Calculated properties

crystal	symmetry	system	functional	remark	result
Si2H6* + F* → SiH3SiH2* + HF* over Mo(110) at an F precoverage of 7.1 per nm²	-	1.12 nm² cell	r2SCAN+rVV10//rev-vdW-DF2	the same calculation in rev-vdW-DF2 missed its lab check on clean surfaces' barriers; the layer rearranges into a higher form than its reference, and a lower one may exist; an adsorbate has partly split; an adsorbed state may be short-lived; it may split as it lands; the barrier may be far too high, as the path may not begin at the reactant's lowest pose	barrier height from the separately adsorbed reactants 3.04 eV
monoclinic ZrO2	-	substitutional hafnium impurity at the zirconium site complexed with a substitutional germanium impurity at the zirconium site, charge 0	r2SCAN meta-GGA	such values missed their lab check, which had only other elements	defect-induced change in the 3d binding energy of one zirconium atom 3.3 Å from the center of the defect (initial-state model, relative to the perfect crystal) 0.06 eV; defect-induced change in the 3d binding energy of one zirconium atom 3.6 Å from the center of the defect (initial-state model, relative to the perfect crystal) 0.27 eV; defect-induced change in the 3d binding energy of one zirconium atom 4.4 Å from the center of the defect (initial-state model, relative to the perfect crystal) -0.02 eV; defect-induced change in the 3d binding energy of one zirconium atom 4.6 Å from the center of the defect (initial-state model, relative to the perfect crystal) -0.20 eV; defect-induced change in the 3d binding energy of one zirconium atom 5.3 Å from the center of the defect (initial-state model, relative to the perfect crystal) -0.18 eV
cleavage of CH3N* into CH3* + N* on a D0₂₃ ZrAl3(110) slab terminated by Al	-	-	harmonic transition-state theory on r2SCAN+rVV10//rev-vdW-DF2	the same calculation in rev-vdW-DF2 missed its lab check on barriers	log10(kf/s⁻¹) at 200 °C -2.7; log10(kf/s⁻¹) at 300 °C 0.3; log10(kf/s⁻¹) at 400 °C 2.5; log10 of the backward rate constant in site⁻¹ s⁻¹ at 300 °C and unit coverages -3.9
gaseous BH(iPr)2	-	name: diisopropylborane	binary-encounter-Bethe (BEB) theory on G0W0 levels//ωB97X-D3(BJ)	this method missed its lab check	peak total electron-impact ionisation cross-section 20.4 Å²
bare (10-10) β-Si3N4	-	C atom (bonded to 3 H and O) of intact adsorbed MeOH, coverage 0.76 per nm²	r2SCAN ΔSCF on r2SCAN+rVV10 geometries	not checked against measurements	initial-state part of the C 1s shift (relative to C bonded to 3 H and O in gaseous MeOH) 2.81 eV
m-HfO2	-	interstitial copper atom complexed with a substitutional silicon impurity at the hafnium site, charge 0, spin 1/2, about C1 symmetry, nucleus: O with 1 Cu at 2.02 Å and 3 Hf at 2.13 to 2.22 Å, 2.02 Å from the atom with the most spin	HSE06 hybrid DFT	-	integrated p spin density inside the atomic PAW sphere 0.041 electrons
bare (100)-oriented germanium surface with asymmetric dimers in a primitive (2×2) pattern	-	surface Ge atom (bonded to 3 Ge, and to In of the adsorbate; 0.3 Å below the adsorbate-free surface's top heavy atom; one of 2 alike) beside the adsorbed product of the step InMe2* → InMe* + Me* (earlier: InMe3 dissociates at its bond to Me), coverage 0.78 per nm²	r2SCAN ΔSCF on r2SCAN+rVV10 geometries	its lab check passed, but had no case like this; a 3p hole stands in for the 3d one; the product may have lower forms	Ge 3d5/2 core-level binding energy (CLBE, from the surface's pre-adsorption vacuum level, aligned to one measured peak) 33.51 eV; Ge 3d5/2 core-level shift with respect to the substrate line -0.29 eV; initial-state Ge 3d5/2 chemical shift referenced to the substrate signal -0.25 eV; final-state contribution to the Ge 3d5/2 core-level shift relative to the substrate peak -0.04 eV
interstitial hydrogen impurity just beneath the (110) face of rhodium	-	1.6 H atoms/nm², most stable site 2.15 to 4.3 Å deep	rev-vdW-DF2	-	ΔE_abs for ½ H2(g) → H(abs) (exothermic negative) 0.36 eV
a free-standing (110) film of 4 cation layers cut from rutile (P42/mnm) GeO2	-	2×1 cell, with 4 HF taken up on each face per 36 Å² cell	r2SCAN+rVV10	not checked against measurements	cation sublattice layer spacing L1–L2 (L1 at the surface, both faces averaged) 3.116 Å; cation sublattice layer spacing L2–L3 (L1 at the surface, both faces averaged) 3.115 Å
gas-phase silylation reaction NbBr5 + Si2Cl6 → Nb(SiCl3)Br4 + SiBrCl3	-	-	ωB97X-D3(BJ)	an atom bridges the metal and another atom in the product	interatomic distance R(Nb-Si) of the newly created bond in the first product 2.57 Å; Nb-Si Mayer BO (bond formed, product 1) 0.92; net atomic charge of Nb in the first product by Hirshfeld partitioning 0.51 e
MgZnO2	Pmc2_1, #26	interstitial silver atom, an ordered alloy	DD-RSH-CAM	this charge state isn't settled	closest silver–oxygen distance, charge state +3 2.13 Å; closest silver–oxygen distance, charge state +2 1.96 Å; closest silver–oxygen distance, charge state +1 2.14 Å; closest silver–oxygen distance, charge state 0 2.18 Å
amorphous 2:3:1 indium-gallium-zinc oxide	-	O atom (bonded to 1 In and 2 Ga at 1.85 to 2.10 Å), defect-free, quenched sample 8	r2SCAN with semicore states	such values missed their lab check; a learned potential made the glass	¹⁷O C_Q 4.91 MHz
aqueous cleavage of the Si-O bond of Si(CH3)2-O in the ring Si(CH3)2O(SiH2O) (a cluster model of a low-k organosilicate) by H3PO4	-	3 further explicit waters, etchant at 1 mol/L, an alternative to the lowest path found, associative path	r2SCAN-D4/SMD//B3LYP-D4	this method missed its lab check	Δ‡G at 25 °C (greatest increase from the reactants or any preceding local minimum) 49.4 kJ mol⁻¹
P21/c monoclinic phase of HfO2 with Al dopants at 12.5% of cation sites and charge-neutralizing O vacancies at 3.12% of sites	-	clamped to the polar phase's (111) plane at +2% biaxial strain, in its own lowest orientation, one quasi-random Hf28Al4O62 cell	r2SCAN+rVV10	the monoclinic phase is strongly distorted	average length of bonds to Al 1.854 Å
wurtzite AlN	P63mc	Ta on Al's site, net spin 1 μB at charge +1 and 2 μB at charge 0	HISS	this method missed its lab check	(0/+) level relative to the valence band maximum 4.51 eV; (0/+) level's depth below the conduction band minimum 2.10 eV
α-cristobalite SiO2(101) surface with 4.9 single silanol groups per nm²	-	band of the bend of OH bonded to Si (mixed with the Si-O stretch of OH bonded to Si; motion of the slab's own bonds; one mode per cell) at the reacting site before the step O-H* + InMe3 → O-InMe2* + CH4, 1.6 nm² cell	DFT (PBEsol)	not checked against measurements; rough, from few k-points	in-plane IR intensity per cell (x + y) 110 km/mol
adsorbate-free Pt(111)	-	band of the antisymmetric Pt-O stretch of O bonded to three Pt (2 modes per cell) at the reacting site after the step MoO2Cl2 → MoOCl2* + O*, 1.1 nm² cell	rev-vdW-DF2	such values missed their lab check in r2SCAN+rVV10; the product may have lower forms	intensity-weighted band centre (harmonic) 374 cm-1
amorphous 3:2:1 indium-gallium-zinc oxide	-	O atom (bonded to 3 In and 1 Ga; 2.66 Å from the defect) at an O vacancy holding one H (charge +1; as H on metal; the missing O was bonded to 3 In and 1 Ga; nearest metals In at 2.1 Å, In at 2.3 Å, In at 2.3 Å, Ga at 2.4 Å and Ga at 3.7 Å)	HSE06 on r2SCAN geometries	such values missed their lab check; a learned potential made the glass	¹⁷O C_Q 1.80 MHz
amorphous 1:4:1 indium-gallium-zinc oxide	-	O atom (neighbours Zn at 1.93 Å (which has 5 O), Zn at 1.95 Å (4 O), Ga at 2.05 Å (5 O), In at 2.47 Å (4 O); 3.47 Å from the defect) at an O vacancy (charge 0; the missing O was bonded to 1 In, 1 Ga and 1 Zn; nearest metals Ga at 1.5 Å, In at 1.8 Å, Zn at 2.5 Å, Ga at 3.3 Å and Ga at 3.5 Å)	LAK on r2SCAN geometries	such values missed their lab check; a learned potential made the glass	¹⁷O C_Q -2.38 MHz; quadrupolar asymmetry 0.77
gas-phase protolysis Ru(Me-amd)2(CO)2 + HCl → Ru(Me-amd)Cl(CO)2 + HMe-amd	-	HMe-amd: N,N'-dimethylacetamidine, Me-amd: N,N'-dimethylacetamidinate	ωB97X-D3(BJ) (ωB97X-V for some structures)	-	ΔSr(T = 298 K, P = 1 bar) 54.2 J/(mol K); zero-point energy difference (products minus reactants) 12.0 kJ mol⁻¹
fluorine-passivated Si(100)-2×1 surface with a single F on every dimer atom	-	C atom (in CH2O2; bonded to H and 2 O, and to Si of the surface) of reacted HCOOH (inserted into a surface Si-Si bond), coverage 0.85 per nm²	PBEsol ΔSCF on r2SCAN+rVV10 geometries	other products may be lower	C 1s core-level binding energy (CLBE, from the surface's pre-adsorption vacuum level, aligned to one measured peak) 293.38 eV
amorphous ternary oxide containing indium and zinc in a mole ratio of 1 to 5	-	In atom (bonded to 6 O at 2.14 to 2.30 Å), defect-free, quenched sample 4	r2SCAN with semicore states	such values missed their lab check, which had only other elements; a learned potential made the glass	C_Q (e²qQ/h) of ¹¹⁵In -96 MHz
F on O's site in amorphous InGaZnO4 of low density (4.75 g/cm³)	-	at an O site originally bonded to Ga at 1.88 Å, In at 2.10 Å, In at 2.22 Å, Zn at 2.47 Å, Fermi level at the conduction band minimum, against ½F2 and ½O2	HSE06 (relaxed in HSE06)	a learned potential made the glass; not checked against measurements; one site in one model; may include the glass's own relaxation; includes a lasting rearrangement of the glass	formation energy in charge state -1 -0.39 eV
bixbyite Y2O3	-	substitutional nickel impurity at the yttrium site, charge 0, spin 1/2, on the Y site with 6 O at a mean 2.28 Å, about Ci symmetry, nucleus: Y with 6 O at 2.23 to 2.34 Å, 3.96 Å from the atom with the most spin, mean of 2 alike	r2SCAN on HSE06 geometries	-	Voronoi spin population of the atom 0.000 electrons